First-principles data

ZrTi2Sn2Se10, neutral Sn vacancy in a sheet, 30-atom cell by DFT-HSE06 (remark: doubtful) => work function 6.1 eV
trigonal Mg-La-Cu-Ga compound MgLaCu$_2$Ga$_2$ (P$\bar{3}$m1, #164), (11$\bar{2}$0) face, slab thickness = 8.5 Å by DFT (LDA) => work function 4.0 eV
tetragonal Y$_4$BiTe$_3$ (yttrium bismuth telluride) (I4/mmm, #139), (100) face, slab thickness = 15.3 Å by SOGGA => work function 3.2 eV
hexagonal Sr-Pd-Ga compound Sr$_2$PdGa$_3$ (P$\bar{6}$m2, #187), (11$\bar{2}$0) face, slab thickness = 4.3 Å by DFT-PBEsol => work function 3.2 eV
VGeSb, (100) film, thickness ≈ 7 Å, indices referred to the ordered cell by DFT-HSE06 => work function 4.2 eV
tetragonal CaRu$_2$As$_2$ (calcium ruthenium arsenide) (I4/mmm, #139), (100) face, slab thickness = 4.2 Å by DFT-r2SCAN => work function 4.3 eV
ScRh3 (Pm-3m), (111) surface, 6.7 Å film by DFT-PBEsol => work function 4.5 eV
TiNb2Mn3 (P4/mmm), (110) surface, 8.5 Å film by mBEEF (remark: doubtful) => work function 4.5 eV
cubic W-Mo compound WMo$_3$ (Fm$\bar{3}$m, #225), (110) face, slab thickness = 8.9 Å by DFT-PBEsol => work function 4.7 eV
monoclinic MnGeSe$_4$ (P2/m, #10), sheet, 2 layers thick by rVV10 => work function 5.6 eV
B19 VPt, (001) face, slab thickness = 9.5 Å by DFT-HSE06 => work function 4.9 eV
orthorhombic Ca-Mg-Pd compound CaMgPd (Pnma, #62), (001) face, slab thickness = 12.6 Å by DFT-HSE06 => work function 2.8 eV
CoIn2 (Fddd), (010) surface, 4.7 Å film by DFT-HSE06 (remark: doubtful) => work function 4.1 eV
tetragonal Zn-Al compound ZnAl (P4/mmm, #123), (110) face, slab thickness = 9.9 Å by DFT-HSE06 (remark: doubtful) => work function 4.5 eV
Ta7Mo (R-3m), (11-20) surface, 4.6 Å film by DFT-PBEsol => work function 4.7 eV
monoclinic Sc$_3$Ta$_2$NbC$_6$ (scandium tantalum niobium carbide) (C2/m, #12), (010) face, slab thickness = 4.8 Å by r2SCAN+SOC => work function 3.9 eV
monoclinic Hf$_2$Nb$_2$C$_3$ (hafnium niobium carbide) (C2/m, #12), (001) face, slab thickness = 10.7 Å by DFT-PBEsol => work function 3.6 eV
Hf2Ni3Cu4 (C2/m), (001) surface, 18.1 Å film by vdW-DF-C09 => work function 4.7 eV
Sc4Ru2PdGa (R-3m), (11-20) surface, 11.4 Å film by DFT-r2SCAN => work function 3.8 eV
BaAuZn2Si (I4mm), (100) surface, 4.4 Å film by DFT-r2SCAN => work function 3.0 eV
ScZr$_4$N$_5$ (scandium zirconium nitride), (110) film, thickness ≈ 10 Å, indexed as {210} in the underlying cubic cell by DFT-HSE06 => work function 2.2 eV
rhombohedral Mg-La-Pd-In compound MgLaPd$_4$In$_2$ (R$\bar{3}$m, #166), (11$\bar{2}$0) face, slab thickness = 4.5 Å by DFT-r2SCAN => work function 3.3 eV
rhombohedral Ti$_2$TaNbC$_3$ (titanium tantalum niobium carbide) (R3m, #160), (11$\bar{2}$0) face, slab thickness = 6.2 Å by r2SCAN+SOC => work function 3.5 eV
tetragonal Rh-Sn compound RhSn$_4$ (I4$_1$/acd, #142), (001) face, slab thickness = 11.6 Å by WC => work function 4.2 eV